Calculated properties

MgIrZn2O6 (space group R3), neutral Ir vacancy, 40-atom cell, from the pure elements
functional: MACE-MPA-0 (machine-learned potential)
formation enthalpy: 7.2 eV

ZnMgLi2N2 (space group R3m, rhombohedral), neutral lithium monovacancy (site 1 of 2), 24-atom host supercell, chemical potentials taken from the elemental phases
functional: SevenNet-l3i5 (machine-learned potential)
formation enthalpy: 1.8 eV

ordered Mg0.5Zn0.5O (space group C222, orthorhombic), neutral zinc monovacancy (site 1 of 2), 24-atom host supercell, chemical potentials taken from the elemental phases
functional: DFT-LDA
remark: doubtful: it includes the strain energy of another functional's geometry
formation enthalpy: 6.4 eV

double perovskite PtCoLa2O6, neutral lanthanum monovacancy, 40-atom host supercell, chemical potentials taken from the elemental phases
functional: DFT (PBEsol)
formation enthalpy: 8.7 eV

AgCoBa2N (space group P4/mmm, tetragonal), neutral silver monovacancy, 30-atom host supercell, chemical potentials taken from the elemental phases
functional: r2SCAN+rVV10
formation enthalpy: 0.3 eV

Co4FeCuSe8 (space group I-4m2, tetragonal), neutral selenium monovacancy (next to 3 Co and 1 Fe), 28-atom host supercell, chemical potentials taken from the elemental phases
functional: hybrid DFT (HSE06)
remark: not the ground state; doubtful: it includes the strain energy of another functional's geometry
formation enthalpy: 2.1 eV

Pd2S3 (space group Pmmn, orthorhombic), neutral palladium monovacancy, supercell of 30 atoms, under palladium-rich conditions
functional: r2SCAN+rVV10+SOC
remark: doubtful: it includes the strain energy of another functional's geometry
formation enthalpy: 2.0 eV

BaZnS2O8 (space group P-3), neutral O vacancy (4-fold site), 36-atom cell, from the pure elements
functional: r2SCAN+D3(BJ)-ATM
formation enthalpy: 3.2 eV

Ag5Au4Pd (space group P4/mmm, tetragonal), neutral antisite palladium on the gold sublattice (site 2 of 2), 40-atom host supercell, chemical potentials taken from the elemental phases
functional: DFT-LDA
remark: doubtful: it includes the strain energy of another functional's geometry
formation enthalpy: 0.0 eV

SnCdNa2Cl6 (space group R3, rhombohedral), neutral copper interstitial, 30-atom host supercell, chemical potentials taken from the elemental phases
functional: DFT (r2SCAN)
formation enthalpy: 2.0 eV

Al12WNb2Ti (space group Cmm2, orthorhombic), neutral antisite niobium on the aluminum sublattice (next to 8 Al, 3 Nb and 1 W), 48-atom host supercell, chemical potentials taken from the elemental phases
functional: BEEF-vdW
remark: doubtful: it includes the strain energy of another functional's geometry
formation enthalpy: 1.4 eV

NbTa2B6 (space group P-31m, trigonal), neutral boron monovacancy, 27-atom host supercell, chemical potentials taken from the elemental phases
functional: hybrid DFT (HSE06)
remark: doubtful: it includes the strain energy of another functional's geometry
formation enthalpy: -0.2 eV